DFT results

gaseous CCl3I⁻, doublet, anion of: trichloroiodomethane by ωB97X-D3(BJ) => zero-point vibrational energy (ZPVE) 0.200 eV, lowest harmonic wavenumber ν̃_min 79 1/cm, ω_max (harmonic) 802 1/cm
gaseous borazine⁺, doublet, cation of: borazine by ωB97X-D3(BJ) => zero-point vibrational energy (ZPVE) 2.480 eV
gaseous CH2=NH⁺, doublet, cation of: methanimine by ωB97X-D3(BJ) => zero-point vibrational energy (ZPVE) 0.991 eV, lowest harmonic wavenumber ν̃_min 582 1/cm, ω_max (harmonic) 3533 1/cm
gaseous SiCl2(CO)⁺, doublet, cation of: carbonyldichlorosilicon by ωB97X-D3(BJ) => zero-point vibrational energy (ZPVE) 0.313 eV, lowest harmonic wavenumber ν̃_min 85 1/cm, ω_max (harmonic) 2350 1/cm
gaseous WCp(CO)(NO)⁺, doublet, cation of: carbonyl(cyclopentadienyl)(nitrosyl)tungsten by ωB97X-D3(BJ) => zero-point vibrational energy (ZPVE) 2.773 eV
gaseous NF3⁺, doublet, cation of: nitrogen trifluoride by ωB97X-D3(BJ) => zero-point vibrational energy (ZPVE) 0.335 eV
gaseous SiF3(NCO)⁻, doublet, anion of: trifluoro(isocyanato)silane by ωB97X-D3(BJ) => zero-point vibrational energy (ZPVE) 0.570 eV, lowest harmonic wavenumber ν̃_min 48 1/cm, ω_max (harmonic) 1765 1/cm
gaseous TiCl2(OMe)2, name: dichlorodimethoxotitanium by ωB97X-D3(BJ) => zero-point vibrational energy (ZPVE) 2.369 eV
gaseous TiCl2(NH3)⁻, doublet, anion of: amminedichlorotitanium by ωB97X-D3(BJ) (remark: a ground state's spin is unsure) => zero-point vibrational energy (ZPVE) 1.057 eV, lowest harmonic wavenumber ν̃_min 58 1/cm, ω_max (harmonic) 3460 1/cm
gaseous NiCl⁻, triplet, anion of: nickel monochloride by ωB97X-D3(BJ) (remark: a ground state's spin is unsure) => zero-point vibrational energy (ZPVE) 0.016 eV, vibrational frequency (harmonic) 265 1/cm
gaseous CrO2I2⁻, doublet, anion of: diiododioxochromium by ωB97X-D3(BJ) => zero-point vibrational energy (ZPVE) 0.224 eV, lowest harmonic wavenumber ν̃_min 62 1/cm, ω_max (harmonic) 1078 1/cm
gaseous GaCl(OMe), name: chloro(methoxo)gallium by ωB97X-D3(BJ) => zero-point vibrational energy (ZPVE) 1.158 eV, lowest harmonic wavenumber ν̃_min 13 1/cm, ω_max (harmonic) 3117 1/cm
gaseous WO2H, name: hydridodioxotungsten by ωB97X-D3(BJ) => zero-point vibrational energy (ZPVE) 0.346 eV
gaseous SnI4⁺, doublet, cation of: tin tetraiodide by ωB97X-D3(BJ) => zero-point vibrational energy (ZPVE) 0.074 eV, lowest harmonic wavenumber ν̃_min 39 1/cm, ω_max (harmonic) 281 1/cm
gaseous VMe3, name: trimethylvanadium by ωB97X-D3(BJ) => zero-point vibrational energy (ZPVE) 2.780 eV
gaseous ZrOI⁺, singlet, cation of: iodooxozirconium by ωB97X-D3(BJ) => zero-point vibrational energy (ZPVE) 0.095 eV
gaseous ZrF4(C2H4), name: (ethylene)tetrafluorozirconium by ωB97X-D3(BJ) => zero-point vibrational energy (ZPVE) 1.685 eV
gaseous GeH3(SiH3)⁻, doublet, anion of: (silyl)germane by ωB97X-D3(BJ) (remark: the ion is at best metastable) => zero-point vibrational energy (ZPVE) 1.165 eV, lowest harmonic wavenumber ν̃_min 161 1/cm, ω_max (harmonic) 2084 1/cm
gaseous PtOF⁺, triplet, cation of: fluorooxoplatinum by ωB97X-D3(BJ) => zero-point vibrational energy (ZPVE) 0.111 eV
gaseous SnOBr2⁻, doublet, anion of: dibromooxotin by ωB97X-D3(BJ) => zero-point vibrational energy (ZPVE) 0.084 eV
gaseous TaS2, name: tantalum disulfide by ωB97X-D3(BJ) => zero-point vibrational energy (ZPVE) 0.081 eV
gaseous Al(SiCl3)Cl2⁺, doublet, rearranged, cation of: dichloro(trichlorosilyl)aluminium by ωB97X-D3(BJ) => zero-point vibrational energy (ZPVE) 0.263 eV, lowest harmonic wavenumber ν̃_min 21 1/cm, ω_max (harmonic) 726 1/cm
gaseous RuO3F⁻, triplet, anion of: fluorotrioxoruthenium by ωB97X-D3(BJ) => zero-point vibrational energy (ZPVE) 0.275 eV, lowest harmonic wavenumber ν̃_min 119 1/cm, ω_max (harmonic) 954 1/cm
gaseous GaMe2(NHMe)⁺, doublet, cation of: dimethyl(methylamido)gallium by ωB97X-D3(BJ) => zero-point vibrational energy (ZPVE) 3.394 eV
gaseous NMe2⁻, singlet, anion of: dimethylaminyl radical by ωB97X-D3(BJ) => zero-point vibrational energy (ZPVE) 2.042 eV
gaseous Ti(SH)3⁻, triplet, anion of: tris(sulfanyl)titanium by ωB97X-D3(BJ) => zero-point vibrational energy (ZPVE) 0.689 eV, lowest harmonic wavenumber ν̃_min 49 1/cm, ω_max (harmonic) 2724 1/cm
gaseous ZrHF2, name: difluorohydridozirconium by ωB97X-D3(BJ) => zero-point vibrational energy (ZPVE) 0.227 eV
gaseous Ir(allyl)2⁺, singlet, cation of: bis(allyl)iridium by ωB97X-D3(BJ) => zero-point vibrational energy (ZPVE) 3.904 eV
gaseous Sn(NMe2)4, name: tetrakis(dimethylamido)tin (TDMASn) by ωB97X-D3(BJ) => zero-point vibrational energy (ZPVE) 8.953 eV
gaseous TiCp(OH)2⁺, singlet, cation of: (cyclopentadienyl)dihydroxotitanium by ωB97X-D3(BJ) => zero-point vibrational energy (ZPVE) 3.045 eV
gaseous GeOF2⁻, doublet, anion of: difluorooxogermanium by ωB97X-D3(BJ) => zero-point vibrational energy (ZPVE) 0.167 eV
gaseous [(Cu(iPr-amd))2]⁺, doublet, cation of: (N,N'-diisopropylacetamidinato)copper dimer by ωB97X-D3(BJ) => zero-point vibrational energy (ZPVE) 13.493 eV